Simulation summary

Formula & Symmetry & Case & Method & Remark & Result \\
\hline
ordered Sn0.5Ge0.5Te & R3m & temperature: 600, bands: hse06, carriers: electrons, doping: 19 & AMSET without the carriers' screening of phonons (r²SCAN's bands fitted to HSE06's, with spin-orbit coupling) & - & relative contribution of polar optical phonons to electron scattering in the pure crystal at 600 K 73 %; inverse electron lifetime due to polar phonons in the impurity-free crystal at 600 K 39.2 per ps; electrical conductivity at an electron concentration of 10¹⁹ cm⁻³ and 600 K (AMSET) 231 S/cm; AMSET thermopower at n = 10¹⁹ cm⁻³ and T = 600 K -306 uV/K \\
W2Os2N & R-3m & - & vdW-DF-cx & - & formation energy from the elements -0.19 eV atom⁻¹ \\
InGe2S & P-3m1 & - & r²SCAN+rVV10 & - & density 4.92 g/cm³; energy relative to the most stable decomposition products 17 meV per atom; E_coh per atom 3.80 eV atom⁻¹ \\
WRe2Al & Fm-3m & - & r²SCAN & - & magnetic moment 0.00 Bohr magnetons per atom \\
Mg5Pd5Sb & Pmm2 & - & r²SCAN+rVV10 & - & formation energy from the elements -0.62 eV atom⁻¹ \\
Sc2Al5Si & P4/mmm & - & GGA-PBEsol & - & magnetic moment 0.00 Bohr magnetons per atom \\
3R-MoS2 & R3m & gap: own, wavelength: 365, period: 100, width: 30, height: 150 & Meep, on r²SCAN with the gap of VASP's vdW-DF-cx & - & wire-grid polarizer extinction ratio at 365 nm 31.1 dB; TM transmittance of the wire-grid polarizer at 365 nm 65 % \\
Pt2SiS2 & Pbcn & - & r²SCAN & - & atomic volume 17.1 Å3/atom \\
YZr2N3 & P-3m1 & - & r²SCAN & - & bulk elastic modulus 230 GPa \\
NpTa3B4O16 & C222 & - & r²SCAN & the magnetic order is undecided & magnetic moment 0.08 Bohr magnetons per atom \\
Hf2Nb & P-3m1 & - & r²SCAN & - & elastic shear modulus 35 GPa; modulus of elasticity 96 GPa \\
TlAlTe2 & I4/mcm & temperature: 300 & Boltzmann equation in PBEsol & - & mean relative phonon linewidth at 300 K (BTE, PBEsol) 8.74 % \\
LuAuSi & F-43m & - & r²SCAN & - & elastic shear modulus 42 GPa; modulus of elasticity 112 GPa \\
ZnNiMn2O6 & R3 & - & r²SCAN+U & - & magnetic moment 0.40 Bohr magnetons per atom \\
ordered ZnGa0.25Al1.75 & P3m1 & - & r²SCAN & - & formation energy from the elements 0.04 eV atom⁻¹ \\
ZnGa4Se5 & P-3m1 & - & HSE06+D3 & - & computed band gap Eg 1.57 eV \\